| compound | system | method | remark | relative energy (wurtzite film = 0) [meV per formula unit] |
|---|---|---|---|---|
| planar-constrained hexagonal h-AlN with 8.33% of the cations replaced by Sc | epitaxial constraint: wurtzite-phase (0001), biaxial strain -2%, single quasirandom configuration, Al₄₄Sc₄N₄₈ | r2SCAN+rVV10 | not checked against measurements | 548.7 |